DFT results

Crystal	Symmetry	Functional	γ [mJ/(mol K²)]
rock salt LuS	-	PBEsol with the coupling to phonons	3.26
RhCuH2	R-3m	PBEsol with the coupling to phonons	4.51